Simulation summary

formula  symmetry  functional  average volume per atom [A^3/atom]
cadmium hafnate (CdHfO$_{3}$)  Cmcm  BEEF-vdW  12.7